Simulation summary

DFT-r2SCAN run on SrMn2N3 [Cmcm, no. 63], at the lattice parameters of BaMn2N3 finished: density of states N(E) averaged over approximately E_F ± 0.4 eV = 0.529 states/eV per atom
DFT-PBEsol run on Pt3Ni2CuAl6 [Cmmm, no. 65], (001) biaxial strain, ε = -1.5% finished: density of states N(E) averaged over approximately E_F ± 0.4 eV = 0.363 states/eV per atom, total energy per atom referenced to zero strain = 1.224 meV/atom, avg. in-plane stress (+ = tension) = -0.666 GPa
DFT (LDA) run on Ru2In3Pb [Pmma, no. 51] finished: density of states N(E) averaged over approximately E_F ± 0.4 eV = 0.608 states/eV per atom
DFT-PBEsol run on Co3PdTe8 [C2/m, no. 12] finished: density of states N(E) averaged over approximately E_F ± 0.4 eV = 0.527 states/eV per atom
r2SCAN+rVV10 run on MnB4 [Immm], spins up-up-down finished: density of states N(E) averaged over approximately E_F ± 0.4 eV = 0.090 states/eV per atom, spin polarisation near the Fermi level = -1.19 %, maximum local spin moment = 0.729 Bohr magnetons, relative total energy (ferromagnetic start = 0) = -13.70 meV per Mn atom
LDA (VWN) run on Fe2IrZn [Cmmm, no. 65], spin-parallel state finished: density of states N(E) averaged over approximately E_F ± 0.4 eV = 0.991 states/eV per atom, spin polarisation near the Fermi level = -25.14 %, maximum local spin moment = 2.264 Bohr magnetons
DFT-PBEsol run on Sc2IrNi2Pt [C2/c] finished: density of states N(E) averaged over approximately E_F ± 0.4 eV = 0.862 states/eV per atom, G_H = 79.39 GPa, polycrystalline Young's modulus (Hill) = 209.1 GPa, highest Γ-point phonon frequency of the simulation cell = 333.1 cm⁻¹, total energy with respect to the C2/m-ordered phase = 13.13 meV/atom, VRH Poisson's ratio = 0.317
DFT-PBEsol run on HfZrGa2 [C2, no. 5], (100) biaxial strain, ε = -3% finished: density of states N(E) averaged over approximately E_F ± 0.4 eV = 0.600 states/eV per atom, total energy per atom referenced to zero strain = 30.48 meV/atom, avg. in-plane stress (+ = tension) = -8.751 GPa
mTASK run on Co2Al5 [R-3m, no. 166], ferromagnetic configuration finished: density of states N(E) averaged over approximately E_F ± 0.4 eV = 0.437 states/eV per atom, spin polarisation near the Fermi level = -32.75 %, maximum local spin moment = 1.047 Bohr magnetons
DFT-PBEsol run on La2SbSe [Fd-3m], -1.2% biaxial strain in the (001) plane finished: density of states N(E) averaged over approximately E_F ± 0.4 eV = 0.437 states/eV per atom, total energy per atom referenced to zero strain = 5.139 meV/atom, avg. in-plane stress (+ = tension) = -2.316 GPa
r2SCAN-L run on Ag3TeF8 [C222, no. 21] finished: density of states N(E) averaged over approximately E_F ± 0.4 eV = 0.471 states/eV per atom
DFT-r2SCAN run on Sc6Zn4CdSi [Cmmm, no. 65] finished: density of states N(E) averaged over approximately E_F ± 0.4 eV = 0.645 states/eV per atom, G_H = 45.84 GPa, polycrystalline Young's modulus (Hill) = 116.2 GPa, VRH Poisson's ratio = 0.267, longitudinal wave speed c_L in a polycrystal = 5.403 km/s, v_t (polycrystal) = 3.047 km/s
WC run on PdAuAl2 [P4/mmm, no. 123] finished: density of states N(E) averaged over approximately E_F ± 0.4 eV = 0.245 states/eV per atom
r2SCAN+rVV10 run on Ni8As2P [C2/m, no. 12], (001) biaxial strain, ε = +1.6% finished: density of states N(E) averaged over approximately E_F ± 0.4 eV = 0.526 states/eV per atom, total energy per atom referenced to zero strain = 3.899 meV/atom, avg. in-plane stress (+ = tension) = 3.401 GPa
DFT (LDA) run on AgAuAl [Fmm2] finished: density of states N(E) averaged over approximately E_F ± 0.4 eV = 0.245 states/eV per atom
DFT (LDA) run on Bi2Ir2O7 [Fd-3m, no. 227], +1.5% biaxial strain parallel to (111), zero out-of-plane strain finished: density of states N(E) averaged over approximately E_F ± 0.4 eV = 0.358 states/eV per atom
DFT-PBEsol run on Cd2Y4Au4ZnAgIn6 [Imm2, no. 44] finished: density of states N(E) averaged over approximately E_F ± 0.4 eV = 0.332 states/eV per atom
OFR2 run on ZrTiMn2Cu8Ga4 [I4/mmm, no. 139] finished: density of states N(E) averaged over approximately E_F ± 0.4 eV = 0.359 states/eV per atom, spin polarisation near the Fermi level = 11.43 %, maximum local spin moment = 3.755 Bohr magnetons
AM05 run on LaCuO3 [R-3c, no. 167] finished: density of states N(E) averaged over approximately E_F ± 0.4 eV = 0.271 states/eV per atom
DFT-PBEsol run on MnAl [Imma, no. 74], ferromagnetic configuration finished: density of states N(E) averaged over approximately E_F ± 0.4 eV = 0.893 states/eV per atom, spin polarisation near the Fermi level = -38.80 %, maximum local spin moment = 1.838 Bohr magnetons [measured: MnAl (τ, P4/mmm): ordered moment = 1.94 μB (for Mn)]
DFT-PBEsol run on CrPt4 [P-1, no. 2], (100) biaxial strain, ε = -1.2% finished: density of states N(E) averaged over approximately E_F ± 0.4 eV = 1.189 states/eV per atom, maximum local spin moment = 2.129 Bohr magnetons, total energy per atom referenced to zero strain = 5.072 meV/atom, avg. in-plane stress (+ = tension) = -4.692 GPa
DFT-HSE06 run on Cu2CdSiTe4 [Aem2, no. 39] finished: density of states N(E) averaged over approximately E_F ± 0.4 eV = 0.142 states/eV per atom
DFT-PBEsol run on Pd8Sn3Pb [Pm, no. 6], uniaxial strain ∥ [100]: -3%, transverse dimensions constant finished: density of states N(E) averaged over approximately E_F ± 0.4 eV = 0.365 states/eV per atom, total energy per atom referenced to zero strain = 10.13 meV/atom, σ (uniaxial, tension positive) = -6.850 GPa
DFT-r2SCAN run on ZrTiTa2Si4Ge4 [Pmm2, no. 25] finished: density of states N(E) averaged over approximately E_F ± 0.4 eV = 0.445 states/eV per atom